crystal; symmetry; system; theory; volume per atom [Å³ per atom]
cubic Pt3Mo; Pm-3m; +1.5% (001) biaxial strain; AM05; 15
Ti2Ru3IrCo2; Pmm2; -; GGA-PBEsol; 13
trigonal In3Cu3Pd4Ni2; P3m1; -; PET-OMat-S (machine-learned potential); 15
hexagonal DySH; P-6m2; -; GGA-PBEsol; 14